Simulation summary

Crystal  System  Method  Remark  Result
bare rutile TiO2(110)  ordered monolayer of the phosphonic acid C12H11O3P (R-PO(OH)2 → RPO3H* + H*, R = biphenyl-4-yl, H* on a surface anion), 2.61 molecules per nm², 1 per cell  BEEF-vdW on rev-vdW-DF2 geometries  this kind of calculation missed its lab check; sensitive to the slab's thickness; such changes were mostly too negative  work function shift ΔΦ on coating (vacuum-level step, excluding band bending) -1.16 eV
bare Au(111) substrate  ordered monolayer of the phosphonic acid C7H9O3P (R-PO(OH)2 → RPO3H* + ½ H2, R = benzyl), molecules packed at 3.43 per nm², 1 to a cell  BEEF-vdW on rev-vdW-DF2 geometries  this kind of calculation missed its lab check; such changes were mostly too negative; without the herringbone reconstruction  work function change upon coating -0.58 eV
bare NiAl(110)  ordered monolayer of the sulfonic acid C8H18O3S (R-SO3H → RSO3* + ½ H2, R = octyl), 3.46 molecules per nm², 2 per cell  optB88-vdW on rev-vdW-DF2 geometries  this kind of calculation missed its lab check; such changes were mostly too negative; noisy by about 0.05 eV  work function change upon coating -0.74 eV
clean RuAl(110) surface  ordered monolayer of the thiol C18H38S (R-SH → RS* + ½ H2, R = octadecyl), molecules packed at 3.19 per nm², 2 to a cell  optB88-vdW on rev-vdW-DF2 geometries  this kind of calculation missed its lab check; r2SCAN+rVV10's magnetism here may be an artefact; such changes were mostly too negative; noisy by about 0.05 eV  work function change upon coating -1.01 eV